- Mn2ZnN (Cmcm): DFT-r2SCAN V/N 12 Å^3/atom